DFT results

HISS predicts that an atomically thin sheet of MoWS$_3$Se (ε$_{yy}$ = +2%, other strain components zero, y in-plane and ⊥ shortest lattice vector) (remark: doubtful) has a conduction band minimum below the vacuum level of 4.43 eV.